First-principles data

Sn2PtLaSi (space group I4mm) by OFR2 → density of states within about 0.2 eV of the Fermi level 0.286 states/eV per atom
Cu4IrNb (space group F-43m) by HSE06 → shear modulus (Hill average) 85.13 GPa, Young's modulus (Hill average) 225.0 GPa, elastic constant C11 356.4 GPa, elastic constant C12 137.1 GPa, elastic constant C44 71.82 GPa, Poisson's ratio (Hill average) 0.322
AuPO2 (space group Pm) by rev-vdW-DF2 → lowest optical phonon at the zone centre (negative if imaginary) 124.6 cm⁻¹
Ni4La2Mg3Ca (space group C222) by LDA → volume 19.2 Å³ per atom
Te3P4 (space group R-3m) by r2SCAN+D3(BJ) → formation energy 0.24 eV per atom
alpha-TiCl3 (space group R-3), on the lattice of VCl3 by r2SCAN+rVV10 → mean distance to the nearest neighbour 2.411 Å, mean distance from the Ti site to its 6 nearest neighbours 2.412 Å
V2Nb2C3 (space group C2/m) by PET-MAD-S 1.6 (machine-learned potential) → shear modulus (Hill average) 133.1 GPa, Young's modulus (Hill average) 334.6 GPa, Poisson's ratio (Hill average) 0.257, longitudinal speed of sound in a polycrystal 7.730 km/s, transverse speed of sound in a polycrystal 4.420 km/s, elastic Debye temperature 652.1 K
Mo2PbTl2O8 (space group R-3m) by AM05 (remark: doubtful) → mean electron effective mass 1.71 electron masses